Simulation summary

In_Al near the a-Al2O3/a-InGaZn4O7 interface, d = 0.9 Å from interface 1 into a-Al2O3, local coordination 4 × O by TASK (remark: one site in one model; shallow levels aren't counted) → stable charge across the gap of amorphous InGaZn4O7 0.00 e